Calculated properties

According to HSE06, a Sn2Pb3Se2Te3(100) slab (C2/m, monoclinic) (6.4 Å film) has a theoretical Eg (direct) of 0.541 eV. At the r2SCAN level, an AlZnNO(100) slab (Pca2_1, orthorhombic) (11.0 Å film) shows an EA of 3.49 eV. According to WC, a Cu4AgCo(110) slab (P4mm, tetragonal) (7.3 Å film) has a magnetic moment of 0.27 μB/atom. At the r2SCAN+rVV10 level, WMoSTe3 (P21/m) shows a mean interlayer distance of 7.030 Å. At the r2SCAN level, a Ga2CuAsTe2(100) slab (I-4m2, tetragonal) (10.4 Å film) shows a mean nearest-neighbor separation of 2.498 Å, a film thickness t from the outermost nuclear positions of 8.894 Å and a minimum nearest-neighbour distance of 2.379 Å. According to r2SCAN, Ruddlesden-Popper Cd2Rb3Cl7 has a cell volume per atom of 30.1 Å3/atom. According to HSEsol, HfLa2O5 (C2/c, monoclinic) has a theoretical width of the largest electronic gap close to EF of 4.775 eV and a theoretical HOMO-LUMO gap of 4.775 eV. According to PBEsol, an AlGa2As3(10-10) slab (P31m, trigonal) (12.0 Å film) has a specific surface energy of 0.68 J/m². According to LDA, Hg5CdS3Se3 (Cm, monoclinic) has a theoretical VBM–CBM gap of 0.00 eV. At the LDA level, an In3Ca4(11-20) slab (R-3, rhombohedral) (14.5 Å film) shows a work function of 2.34 eV. According to HISS, a neutral vacancy on the Ti sublattice (next to 4 C and 2 N) in VTi3C2N2 (P4/mmm, tetragonal) (32-atom cell) has an electronic DOS in a window of about ±0.4 eV centered on the Fermi energy of 0.287 states/eV per atom. At the optB88-vdW level, a neutral vacancy on the Al sublattice (site 4 of 6) in Al6Cu2AgNi (Cm, monoclinic) (30-atom cell, from the pure elements) (remark: doubtful: it includes the strain energy of another functional's geometry) shows a defect formation enthalpy ΔHf of 0.62 eV. According to HSE06, a Nb2TaC3(100) slab (P4/nmm, tetragonal) (9.4 Å film) (remark: doubtful: it includes the strain energy of another functional's geometry) has a specific surface energy of 3.34 J/m². According to HSE06, a neutral vacancy on the C sublattice (next to 1 Mo, 1 Nb and 4 Ti) in MoNbTi6C4 (R3m, rhombohedral) (24-atom cell) has an electronic DOS in a window of about ±0.4 eV centered on the Fermi energy of 0.511 states/eV per atom. In the lab, undoped MgSe (zinc blende, F-43m) shows a band gap of 4.05 eV (300 K). At the B3LYP level, Ca substituting for Mg in zinc-blende MgSe (F-43m) (1 in 27) shows a theoretical width of the largest electronic gap close to EF of 4.102 eV and a theoretical HOMO-LUMO gap of 4.102 eV. According to r2SCAN, a C substitutional on P (site 2 of 3) in In6P5As (P-4m2, tetragonal) (1 in 10) has a substitutional energy of 3.55 eV. According to TASK, Ru3Cr (Imm2, orthorhombic) has an electronic DOS in a window of about ±0.2 eV centered on the Fermi energy of 0.949 states/eV per atom and an avg. Fermi velocity vF of 4.344 10⁵ m/s. At the HLE16 level, ordered SnS0.2Se0.8 (C2/m, monoclinic) (remark: doubtful) shows an effective mass of electrons of 0.14 m_e. According to MS-PBEl, PtK2Se2 (C2/m, monoclinic) (remark: doubtful) has an effective mass of electrons of 0.52 m_e. At the HSE06 level, a Cl substitutional on O (next to 4 Ca) in Ru2Ca2O7 (I4_1/amd, tetragonal) (1 in 28) shows an electronic DOS in a window of about ±0.4 eV centered on the Fermi energy of 0.312 states/eV per atom. According to AM05, TiSi (Cmcm) has an electronic DOS in a window of about ±0.4 eV centered on the Fermi energy of 0.473 states/eV per atom. At the HSE06 level, a Pd4Ti(110) slab (I4/m, tetragonal) (13.1 Å film) shows a theoretical VBM–CBM gap of 0.00 eV. At the HSE06 level, the (110) surface of Sc4ZrCu5 (P4/mmm) (9.0 Å film) shows an electronic DOS in a window of about ±0.2 eV centered on the Fermi energy of 0.759 states/eV per atom. According to r2SCAN, GaRh4Ir2Mo (P4/mmm, tetragonal) has a cell volume per atom of 14.0 Å3/atom. At the HSE06 level, ordered Ti2In0.5Ga0.5 (C2/m, monoclinic) (remark: doubtful: it includes the strain energy of another functional's geometry) shows an enthalpy of formation of -0.28 eV/atom. At the MACE-MPA-0 (machine-learned potential) level, a Hf substitutional on Ba (site 2 of 3) in gamma-Ta2Ba4O9 (P6_3/m, hexagonal) (1 in 8) shows a substitutional energy of -1.03 eV. According to PBEsol, In substituting for Zn (site 2 of 2) in Cd2Zn3S5 (C2) (1 in 9) has a theoretical width of the largest electronic gap close to EF of 1.296 eV and a theoretical HOMO-LUMO gap of 0.000 eV. According to HSE06, a BiSnCuSe3(001) slab (P2_1/m, monoclinic) (8.8 Å film) has a mean nearest-neighbor separation of 2.616 Å, a film thickness t from the outermost nuclear positions of 6.566 Å and a minimum nearest-neighbour distance of 2.491 Å. According to PBEsol, La2CdZnSbPO2 (I212121) has an energy relative to the composition-weighted average of La2CdZnSb2O2 and La2CdZnP2O2 in their P-4m2 forms of 19.90 meV/atom. According to PET-MAD-S 1.6 (machine-learned potential), a SnMg3Se4(100) slab (I-42m, tetragonal) (12.3 Å film) has a specific surface energy of 0.72 J/m². At the r2SCAN level, a neutral vacancy on the Zn sublattice in a sheet of Zn2CdSe3 (36-atom cell) shows a vertical distance between the top and bottom atoms of 3.423 Å, an avg. 1NN radial relaxation around the defect (+ outward, − inward) of 0.178 Å and a maximum host-atom displacement of 0.381 Å. According to HISS, a Rh5Hf4Sc(110) slab (P4/mmm, tetragonal) (9.2 Å film) (remark: doubtful: it includes the strain energy of another functional's geometry) has a specific surface energy of 1.45 J/m².